{"compound": "AlN(0001)A on cubic GaN(111)B, lattice match 3", "method": "r2SCAN+rVV10 with HSE06 band edges", "valence offset (film less substrate) [eV]": -0.451, "conduction offset (film less substrate) [eV]": 2.19, "experiment": "the interface of AlN with GaN (zincblende): conduction band offset 1.4 eV (in size, at Gamma point); the interface of GaN with AlN: valence band offset 0.8 eV (in size, along [0001])"}
{"compound": "GaS(0001) on TiO2(100) (P42/mnm)", "method": "r2SCAN+rVV10 with HSE06 band edges", "valence offset (film less substrate) [eV]": 2.29, "conduction offset (film less substrate) [eV]": 1.19}
{"compound": "InBr(010) on GeS(100)", "method": "r2SCAN+rVV10 with HSE06 band edges", "valence offset (film less substrate) [eV]": 0.737, "conduction offset (film less substrate) [eV]": 0.355}
{"compound": "CrBr3(0001) on MoSe2(0001)", "method": "r2SCAN+rVV10 with HSE06 band edges", "valence offset (film less substrate) [eV]": -2.01, "conduction offset (film less substrate) [eV]": -0.409}
{"compound": "Fm-3m MgO(100) on I-42d CdSnP2(100)", "method": "r2SCAN+rVV10 with HSE06 band edges", "valence offset (film less substrate) [eV]": -1.01, "conduction offset (film less substrate) [eV]": 4.49}
{"compound": "Fm-3m KH(100) on Pbam Bi2Al4O9(001)", "method": "r2SCAN+rVV10 with HSE06 band edges", "valence offset (film less substrate) [eV]": 0.751, "conduction offset (film less substrate) [eV]": 1.40}
{"compound": "CaO(100) on NiWO4(010)", "method": "r2SCAN+rVV10 with HSE06 band edges", "valence offset (film less substrate) [eV]": 0.673, "conduction offset (film less substrate) [eV]": 2.10}
{"compound": "TiS2(0001) on InF3(11-20), lattice match 3", "method": "r2SCAN+rVV10 with HSE06 band edges", "valence offset (film less substrate) [eV]": 5.55, "conduction offset (film less substrate) [eV]": -0.271}
{"compound": "CaZrO3(010) on GaP(110)", "method": "r2SCAN+rVV10 with HSE06 band edges", "valence offset (film less substrate) [eV]": -3.13, "conduction offset (film less substrate) [eV]": 0.286}
{"compound": "MgBr2(0001) on TiO2(101) (I41/amd)", "method": "r2SCAN+rVV10 with HSE06 band edges", "valence offset (film less substrate) [eV]": 0.511, "conduction offset (film less substrate) [eV]": 2.38}
{"compound": "triclinic HfZrO4(001) [baddeleyite (001)] on PtS(101)", "method": "r2SCAN+rVV10 with HSE06 band edges", "valence offset (film less substrate) [eV]": -2.24, "conduction offset (film less substrate) [eV]": 1.56}
{"compound": "Li2O(111) on trigonal Si3N4(10-10)", "method": "r2SCAN+rVV10 with HSE06 band edges", "valence offset (film less substrate) [eV]": 0.196, "conduction offset (film less substrate) [eV]": 0.720}
{"compound": "MgF2(110) on Si(111), lattice match 3", "method": "r2SCAN+rVV10 with HSE06 band edges", "valence offset (film less substrate) [eV]": -6.41, "conduction offset (film less substrate) [eV]": 2.11}
{"compound": "RbF(100) on BaTe3(001)", "method": "r2SCAN+rVV10 with HSE06 band edges", "valence offset (film less substrate) [eV]": -1.67, "conduction offset (film less substrate) [eV]": 4.69}
{"compound": "P4/nmm CaHI(001) on I4/mmm Ba3In2O6(001)", "method": "r2SCAN+rVV10 with HSE06 band edges", "valence offset (film less substrate) [eV]": -1.62, "conduction offset (film less substrate) [eV]": 0.179}
{"compound": "CdO(100) on Gd3NbO7(010)", "method": "r2SCAN+rVV10 with HSE06 band edges", "remark": "4f levels left out", "valence offset (film less substrate) [eV]": -0.0337, "conduction offset (film less substrate) [eV]": -3.41}
{"compound": "KTaO3(110) on Li2S(110)", "method": "r2SCAN+rVV10 with HSE06 band edges", "valence offset (film less substrate) [eV]": -2.96, "conduction offset (film less substrate) [eV]": -3.85}
{"compound": "MgO(100) on CaO(100)", "method": "r2SCAN+rVV10 with HSE06 band edges", "valence offset (film less substrate) [eV]": -0.749, "conduction offset (film less substrate) [eV]": 0.632}
{"compound": "NaCl(100) on Sm2O2Se(01-11)", "method": "r2SCAN+rVV10 with HSE06 band edges", "remark": "4f levels left out", "valence offset (film less substrate) [eV]": -3.25, "conduction offset (film less substrate) [eV]": 0.465}
{"compound": "Fm-3m CaO(100) on Pcca BiGaO3(001)", "method": "r2SCAN+rVV10 with HSE06 band edges", "valence offset (film less substrate) [eV]": 0.125, "conduction offset (film less substrate) [eV]": 2.50}
{"compound": "Rb3AuO(110) on MgCl2(0001)", "method": "r2SCAN+rVV10 with HSE06 band edges", "valence offset (film less substrate) [eV]": 6.43, "conduction offset (film less substrate) [eV]": 0.405}
{"compound": "Fm-3m KBr(100) on Pbam Ca2SnO4(101), fit 2", "method": "r2SCAN+rVV10 with HSE06 band edges", "valence offset (film less substrate) [eV]": -0.428, "conduction offset (film less substrate) [eV]": 0.613}
{"compound": "WSe2(0001) on CsF(100)", "method": "r2SCAN+rVV10 with HSE06 band edges", "valence offset (film less substrate) [eV]": 1.78, "conduction offset (film less substrate) [eV]": -4.15}
{"compound": "KI(110) on RbDyO2(10-14), lattice match 2", "method": "r2SCAN+rVV10 with HSE06 band edges", "remark": "4f levels left out", "valence offset (film less substrate) [eV]": -0.621, "conduction offset (film less substrate) [eV]": -0.947}
{"compound": "KCl(100) on Ag2BaGeS4(001)", "method": "r2SCAN+rVV10 with HSE06 band edges", "valence offset (film less substrate) [eV]": -2.60, "conduction offset (film less substrate) [eV]": 2.37}
{"compound": "SnO2(110) on CaSO4(001), lattice match 2", "method": "r2SCAN+rVV10 with HSE06 band edges", "valence offset (film less substrate) [eV]": 0.0576, "conduction offset (film less substrate) [eV]": -5.31}
{"compound": "NaCl(100) on orthorhombic perovskite BaTiO3(100)", "method": "r2SCAN+rVV10 with HSE06 band edges", "valence offset (film less substrate) [eV]": -0.122, "conduction offset (film less substrate) [eV]": 3.05}
{"compound": "NaBr(100) on KDyS2(0001), lattice match 2", "method": "r2SCAN+rVV10 with HSE06 band edges", "remark": "4f levels left out", "valence offset (film less substrate) [eV]": -2.43, "conduction offset (film less substrate) [eV]": -0.256}
{"compound": "LiCl(100) on CaZnF4(001)", "method": "r2SCAN+rVV10 with HSE06 band edges", "valence offset (film less substrate) [eV]": 2.11, "conduction offset (film less substrate) [eV]": 2.18}
{"compound": "CdTe(110) on Ag2SiS3(001), lattice match 2", "method": "r2SCAN+rVV10 with HSE06 band edges", "valence offset (film less substrate) [eV]": 0.265, "conduction offset (film less substrate) [eV]": -0.952}
{"compound": "CaWO4(001) on Si(100)", "method": "r2SCAN+rVV10 with HSE06 band edges", "valence offset (film less substrate) [eV]": -5.06, "conduction offset (film less substrate) [eV]": -0.594}
{"compound": "SrCl2(111) on GeSb2Te4(0001)", "method": "r2SCAN+rVV10 with HSE06 band edges", "valence offset (film less substrate) [eV]": -3.33, "conduction offset (film less substrate) [eV]": 3.09}